DFT results

We ran HSE on TaAlO4 in Cm (Cm chemical order, 50% hetero-pairs) (remark: doubtful: it includes the strain energy of another functional's geometry) and found that its energy relative to the ordered Cmc21 structure is -41.50 meV/atom.